AgIn$_{4}$(110) slab [I4/mmm, #139], 4.6 Å film / r²SCAN (remark: doubtful) / mean density of states in a window of roughly ±0.2 eV centred on E$_{F}$: 0.478 states/eV per atom
YCuW2O8 [P2/c], Ni substituting for Cu, 1 in 4 / r²SCAN / substitution energy: 0.27 eV
BaAg2Sb2 [Cmme], Ca substituting for Ba, 1 in 6 / PBEsol / substitution energy: 0.91 eV
In$_{2}$GaN$_{3}$ [C222$_{1}$, #20], neutral Ga vacancy defect (Vac$_{\mathrm{Ga}}$), 24-atom cell / PBEsol+SOC (remark: doubtful: the moment doesn't fit the electron count, so bands are partly filled on this k-mesh) / net spin magnetisation per cell: 2.894 Bohr magnetons / maximum atom-resolved spin moment: 0.496 Bohr magnetons / maximum absolute local orbital moment: 0.001 Bohr magnetons
α-WO$_{3}$ [P4/ncc, #130], In-on-W substitution (In$_{\mathrm{W}}$), 1 in 8 / LDA (remark: doubtful: a missing or small moment may come from starting with too little spin, or none) / net spin magnetisation per cell: 0.002 Bohr magnetons / maximum atom-resolved spin moment: 0.000 Bohr magnetons
Sn2ZnO3 [Pmn21], sheet, 1 layer / HLE16 / m$_{e}$*: 0.77 m_e
CaNiAl [Pbcm], (010) surface, 3.7 Å film / r²SCAN / E$_{surf}$: 1.36 J/m²
La$_{2}$Zn$_{6}$Ge$_{3}$ [P$\bar{6}$2m, #189], Al-on-Zn substitution (Al$_{\mathrm{Zn}}$) (7-fold site), 1 in 18 / PBEsol / substitution energy: 0.17 eV
TaVFe4 [F-43m] / LDA (remark: doubtful) / mean density of states in a window of roughly ±0.4 eV centred on E$_{F}$: 1.564 states/eV per atom / degree of spin polarisation around E$_{F}$: -5.34 %
Sc$_{2}$Ge$_{2}$O$_{7}$ [P2$_{1}$/c, #14] / r²SCAN / volume per atom: 12.4 Å3/atom
Au$_{5}$Cu$_{3}$Sn$_{8}$ [P$\bar{3}$m1, #164], Si-on-Sn substitution (Si$_{\mathrm{Sn}}$) (site 4 of 4), 1 in 24 / r²SCAN / substitution energy: 0.79 eV
InGa3Se4, sheet / PBEsol (remark: doubtful) / ionisation energy: 5.93 eV
La$_{2}$AgBi [P4/mmm, #123], neutral Ag antisite on the La site (Ag$_{\mathrm{La}}$), 32-atom cell, from the pure elements / PBEsol / E$_{f}$: 1.42 eV
Sr3CaZn4 [P4/mmm], Hf substituting for Ca, 1 in 4 / PBEsol / mean density of states in a window of roughly ±0.4 eV centred on E$_{F}$: 0.676 states/eV per atom
Pb$_{3}$Sn$_{2}$S$_{2}$Te$_{3}$ [Cm, #8] / PET-OMAD-S (machine-learned potential) / E$_{form}$: -0.40 eV atom⁻¹
La$_{3}$Cu$_{2}$Zn(110) slab [P4/mmm, #123], 7.7 Å film / r2SCAN+D4+SOC (remark: doubtful: it includes the strain energy of another functional's geometry) / E$_{surf}$: 0.96 J/m²
SrHOI [P63mc], neutral H vacancy, 32-atom cell / r²SCAN / net spin magnetisation per cell: 1 Bohr magnetons / maximum atom-resolved spin moment: 0.876 Bohr magnetons
Hf3TiTe8 [R-3m], sheet, 3 layers / MS-B86bl / work function Φ: 4.78 eV
PbSe [P6$_{3}$/mmc, #194] / SCAN (remark: doubtful: it includes the strain energy of another functional's geometry) / E$_{form}$: -0.55 eV atom⁻¹ [observed: PbSe (Fm-3m): formation enthalpy = -102.9 kJ/mol (298 K)]
Rh$_{2}$Co$_{5}$(11$\bar{2}$0) slab [R$\bar{3}$m, #166], 5.1 Å film / r²SCAN / E$_{surf}$: 2.35 J/m²
CrWNb₂C₂(110) surface [#99], t_film = 4.4 Å / r²SCAN / ⟨d$_{NN}$⟩: 2.059 Å / z$_{max}$ − z$_{min}$ of the slab's atomic positions: 2.521 Å / shortest interatomic distance: 1.945 Å
TiTa5W6 [Immm] / PBEsol / bulk modulus K: 251 GPa
Ge$_{2}$Sb$_{4}$S$_{3}$Te$_{5}$ [Cm, #8], Br-on-S substitution (Br$_{\mathrm{S}}$) (site 1 of 3), 1 in 9 / r2SCAN+rVV10 / lattice parameter along the a axis: 7.135 Å / b lattice parameter: 4.169 Å / unit-cell edge length c: 26.93 Å / average distance from the dopant site to its 6 nearest neighbors: 3.160 Å / change in average atomic volume: 1.824 %
HfZrSbAs [P6$_{3}$mc, #186], Nb-on-Zr substitution (Nb$_{\mathrm{Zr}}$), 1 in 8 / LDA (remark: doubtful: it includes the strain energy of another functional's geometry) / substitution energy: 1.47 eV